Simulation summary

Task: estimate the r2SCAN meta-GGA result for 3C-SiC (F-43m) with Bi on 0.926% of the Si sites (4.5×10²⁰ cm⁻³) (periodic array of neutral dopants, at the undoped r2SCAN lattice, no spin-orbit coupling) (remark: the same calculation in HSE06 missed its lab check).
Answer: E$_{F}$ relative to the VB edge 2.025 eV, optical m* for n-type carriers 0.329 m_0 and unscreened plasma frequency 1.37 eV

Q: What does r2SCAN on HSE06 geometries give for a Zn$_{Si}$ center in 4H-silicon carbide (P6$_{3}$mc, No. 186) (4H polytype, charge +1, spin 3/2, on the hexagonal site of Si, about C3v symmetry, nucleus: C with 4 Si at 1.88 to 1.89 Å, 2.95 Å from the atom with the most spin, mean of 6 alike) (remark: in a test radical the isotropic part was over 25% off the all-electron value)?
A: The A$_{iso}$(¹³C) is 4.43 MHz and the dipolar ¹³C hyperfine coupling constant T (A∥ = a$_{iso}$ + 2T) is 2.21 MHz.

Task: estimate the scalar-relativistic LDA result for the Ti–Bi pair (neutral atoms, isolated) (lowest electronic state found, relative to the separate atoms) (remark: not checked against measurements).
Answer: potential energy of interaction with the atoms 0.7 Å apart 775.8 eV, potential energy of interaction with the atoms 0.8 Å apart 469.5 eV, potential energy of interaction with the atoms 0.9 Å apart 298.0 eV and potential energy of interaction with the atoms 1 Å apart 195.3 eV

Task: estimate the PBEsol on HSE06 geometries result for interstitial H (charge +1; 1.8 Å into the amorphous SiO2 from the interface; nearest its centre are H at 0.0 Å, O at 1.0 Å and O at 1.8 Å) in a stack of a-SiO$_{2}$ on a-InGaZnO$_{4}$ (remark: atoms' shifts narrowly missed their lab check; one small model of the interface; includes a wider rearrangement of the stack).
Answer: defect-induced ΔE$_{B}$(O 1s) (initial state, one atom 3.2 Å from the defect center, highest of 3 distinct values there) 0.79 eV, initial-state ΔBE(O 1s) due to the defect (single atom, lower ΔBE of 2 site types 3.4 Å from defect center) 0.07 eV, defect-induced initial-state O 1s binding-energy shift for one atom 3.4 Å from the defect center (higher-valued of 2 site types at that distance) 0.35 eV and defect-induced initial-state O 1s core-level shift for one atom 3.5 Å from the defect center 0.44 eV

Task: estimate the r2SCAN+rVV10 result for the reaction Cu* + Al(CH3)3(g) → [1 Al in Cu's place, with 2 CH3 adsorbed]* + Cu(CH3)(g) at a top Cu atom (originally bonded to 1 O) on clean Cu$_{2}$O(111) surface (1.24 nm² cell) (remark: not checked against measurements).
Answer: energy of reaction for the conversion -1.41 eV

Q: What does DFT-LDA give for a stack of α-In2Se3-type Ga2Se3 (fourfold side down), α-In2Se3-type Ga2Se3 (fourfold side up) and α-In2Se3-type Ga2Se3 (fourfold side down) (bottom to top) in AbBcA BaCcB CaAbC stacking (sites lettered from the bottom, anions in capitals) (remark: not checked against measurements)?
A: The interlayer distance between the facing atomic planes of layers 1 and 2 from the bottom is 2.976 angstrom and the interlayer distance between the facing atomic planes of layers 2 and 3 from the bottom is 3.097 angstrom.

Q: What does r2SCAN meta-GGA give for a Zn atom (bonded to 4 O; 3.42 Å from the defect) at an O vacancy (charge +2; the missing O was bonded to 3 In and 1 Zn; nearest metals In at 2.4 Å, In at 2.4 Å, In at 2.4 Å, Zn at 2.9 Å and In at 3.2 Å) in amorphous In-Ga-Zn-O (In:Ga:Zn = 3:1:2) (remark: not checked against measurements; a learned potential made the glass; without the cell's charged background, about 0.2 eV higher per unit of positive charge; with the core hole its sign may differ)?
A: The Zn 1s XPS binding energy shift (initial-state approximation) referenced to the mean of all Zn sites in the defect-free film is 0.51 eV and the initial-state Zn 1s core-level binding energy shift relative to the same atom in the defect-free structure is 0.45 eV.

Task: estimate the LAK on r2SCAN geometries result for an O atom (neighbours Ga at 1.91 Å (which has 4 O), Zn at 2.10 Å (4 O), In at 2.17 Å (4 O), Zn at 2.19 Å (4 O); 2.59 Å from the defect) at interstitial H (charge 0; as H on metal; nearest metals Zn at 1.8 Å, Zn at 2.7 Å, Ga at 3.0 Å, Ga at 3.3 Å and Ga at 3.3 Å) in InGaZnO$_{4}$ with an amorphous structure (remark: a learned potential made the glass; this form is never the stable one in HSE06).
Answer: isotropic component of the ¹⁷O hyperfine tensor -32.6 MHz, principal ¹⁷O hyperfine coupling constant of smallest magnitude -21.7 MHz, ¹⁷O hyperfine principal value (intermediate in magnitude) -22.2 MHz and ¹⁷O hyperfine coupling A$_{zz}$ (largest-magnitude principal value) -53.9 MHz

Task: estimate the rev-vdW-DF2 result for a parallel bilayer of SnS2 on HfS2 in AbC CaB stacking (sites lettered from the bottom, anions in capitals, strained to a common lattice) (remark: not checked against measurements; sensitive to the choice of valence shells).
Answer: interlayer sliding energy measured from the AbC AbC registry 75.20 meV per unit cell and d$_{int}$ (distance between the layers' facing atomic planes) 3.565 angstrom

Task: estimate the ωB97M-V//ωB97X-D3(BJ) result for the gas-phase dissociative electron attachment e⁻ + InHEt2 → InEt2 + H⁻ (remark: not checked against measurements).
Answer: minimum energy thermochemically required for the reaction at 0 K 2.26 eV

Q: What does r2SCAN molecular dynamics give for one impact of a neutral 6.8 eV Xe atom on bare Pt(111) (incident at 45° from the normal, on a line that passes 0.70 Å from Pt at the top and 1.57 Å from Pt at the top, slab at 0 K, depths below the host's highest atom, negative above it) (remark: one trajectory, not a mean)?
A: The change in potential energy ΔU at t = 359.6 fs is 1.16 eV.

Q: What does HSE06 hybrid DFT give for V_C near SiO$_{2}$/4H-SiC on the polar (0001) and (000-1) faces (5.8 Å into the 4H-SiC from interface 2, the C face, (000-1), of 4H-SiC against SiO2, at a site bonded to 4 Si) (remark: one site in one model; this method missed its lab check)?
A: The vertical charge transition level (charge +1 to 0) above the valence-band maximum of 4H-SiC is 2.36 eV, the E$_{relax}$ after vertical transition (+1 → 0) is 0.68 eV, the vertical charge transition level (charge 0 to +1) above the valence-band maximum of 4H-SiC is 0.94 eV, the E$_{relax}$ after vertical transition (0 → +1) is 0.74 eV and the configuration-coordinate difference ΔQ between the +1 and 0 charge states is 2.5 amu^½ Å.

Task: estimate the RPBE//rev-vdW-DF2 result for the (110) facet of CoAl, Al/Co-terminated, with adsorbed CN (0.91 nm² cell) (remark: not checked against measurements; may be far too high, as forms that rebuild the surface were set aside).
Answer: average formation energy per adsorbate at a coverage of 12.1 nm⁻², relative to gas-phase CH$_{4}$, NH$_{3}$ and H$_{2}$ 3.67 eV

Q: What does ωB97M-V//ωB97X-D3(BJ) give for the gas-phase ion-pair formation e⁻ + TeO(OH)2 → TeO(OH)⁺ + OH⁻ + e⁻ (remark: not checked against measurements)?
A: The minimum energy thermochemically required for the reaction at 0 K is 10.23 eV.

Task: estimate the r2SCAN + harmonic transition-state theory result for V_O near the SiO$_{2}$/Si(001) interface, model 2 (1.4 Å into the Si from interface 1, total charge 0, reaction: Si-Si + H2 → Si-H + H-Si) (remark: one path at one site in one model; may include a change elsewhere in the stack; the reactants have a lower arrangement; only H's modes are counted; no tunnelling; not checked against measurements).
Answer: forward kinetic isotope effect, k$_{H}$/k$_{D}$, at 125 °C 2.9 and forward kinetic isotope effect, k$_{H}$/k$_{D}$, at 400 °C 2.4

Task: estimate the r2SCAN meta-GGA result for an O atom (bonded to 4 In; 3.34 Å from the defect) at interstitial H (charge -1; as H on metal; nearest metals In at 1.9 Å, In at 2.0 Å, In at 2.8 Å, In at 2.8 Å and In at 3.3 Å) in amorphous In2O3 (remark: not checked against measurements; a learned potential made the glass; usually not the lowest form at this charge; without the cell's charged background, about 0.2 eV higher per unit of positive charge; with the core hole its sign may differ).
Answer: O 1s XPS binding energy shift (initial-state approximation) referenced to the mean of all O sites in the defect-free film 0.10 eV and initial-state O 1s core-level binding energy shift relative to the same atom in the defect-free structure -0.10 eV